First-principles data

Zr3Ge3N8 (R3) | PBEsol (remark: doubtful) | ΔHf -0.7 eV per atom
Na2LiClBr2 (P3m1), -1% biaxial strain in the (0001) plane | GW (G0W0 from LDA) | theoretical minimum vertical band gap 6.581 eV
CrN (I4/mmm, #139), at 2.5 gigapascals | r2SCAN | maximum local spin moment 2.308 μ_B; vs measured: CrN (NaCl type) at ambient pressure: ordered moment 2.4 μB (for Cr, low temperature, neutron diffraction)
Ni8Ge3Si (P-6m2, #187) | MACE-MPA-0 (machine-learned potential) | ΔHf -0.3 eV per atom
MgCdPb2O6 (R3, #146) | PBE | V/N 13 A^3/atom
TlInS2 (R-3m) | GW (G0W0 from PBEsol) | theoretical electronic band gap 1.2 eV; vs measured: TlInS2 (C2/c): band gap 2.2 eV (indirect)
ZrSi2O6 (C2, #5), +2% strain along the [100] axis, no transverse cell relaxation | PET-OMAD-S (machine-learned potential) | strain energy per atom 1.551 meV/atom | uniaxial stress (tension positive) 1.794 GPa
Ni2Cu5 (C2/m, #12) | PBEsol | V/N 11 A^3/atom